First-principles data

r2SCAN+D3(BJ) run on TiMoSe₄ (titanium molybdenum selenide) (space group P6̄m2) finished: N(E) within ~0.4 eV of E_F = 0.266 states/eV per atom